Calculated properties

(110) La2AuGe surface (Fm-3m), 10.5 Å thick layer by PBEsol → surface energy 0.79 J/m2
Mg2AgAuIn2Te6 (P1) by MACE-MPA-0+D3(BJ) (machine-learned potential) → energy of formation -0.36 eV/atom
Ca6In2O (Fm-3m) by r2SCAN (remark: doubtful) → density of states within about 0.4 eV of the Fermi level 0.666 states/eV per atom
CoNi3Cu2 (P3m1), (11-20) surface, 4.9 Å film by PBEsol → density of states within about 0.2 eV of the Fermi level 1.175 states/eV per atom, spin polarisation near the Fermi level -67.61 %, largest spin moment on one atom 1.943 μB
WIr2Al (P4/mmm), (110) surface, 10.0 Å film by r2SCAN → work function 4.82 eV
Ta2WAl (P4/mmm) by PET-MAD-S 1.6 (machine-learned potential) → elastic constant C44 88.33 GPa, Poisson's ratio (Hill average) 0.309, longitudinal speed of sound in a polycrystal 4.430 km/s, transverse speed of sound in a polycrystal 2.330 km/s, elastic Debye temperature 303.8 K
LiPrO2 (P21/c) by HLE17 → largest spin moment on one atom 1.981 μB
(110) Ti2Se surface (C2/m), 9.8 Å thick layer by HISS (remark: doubtful: it includes the strain energy of another functional's geometry) → surface energy 1.50 J/m2
RhCu2In (P4/mmm), substitutional Ge impurity at the In site, 1/8 substitution by r2SCAN+SOC → density of states within about 0.4 eV of the Fermi level 0.269 states/eV per atom
Zr5Si2As (Fmmm), neutral As vacancy, 32 atoms per supercell by r2SCAN → mean outward shift of the defect site's first shell of neighbours 0.040 Å, largest shift of a host atom 0.075 Å
LuPtAl (Pnma), (100) surface, 10.0 Å film by rMS-RPBEl (remark: doubtful: it includes the strain energy of another functional's geometry) → surface energy 1.51 J/m2
ZrMoN (P4/nmm) by r2SCAN-L → density of states within about 0.2 eV of the Fermi level 0.424 states/eV per atom
Cu4Ga3AlO8 (P2/m), neutral Ga vacancy (site 1 of 3), 32 atoms per supercell by PBEsol → net spin moment of the cell 3 μB, largest spin moment on one atom 0.232 μB
(010) Nb5Cr surface (Cmmm), 20.0 Å thick layer by rVV10 → density of states within about 0.2 eV of the Fermi level 1.231 states/eV per atom
(010) BiIn2GaS6 surface (P21/m), 3.8 Å thick layer by r2SCAN → mean distance to the nearest neighbour 2.383 Å, distance between the film's outermost nuclei 2.917 Å, shortest distance between two atoms 2.204 Å
Zr3V2C5 (C2/m), neutral Zr-on-V antisite, 30-atom cell by r2SCAN+D3(BJ)-ATM → density of states within about 0.4 eV of the Fermi level 0.351 states/eV per atom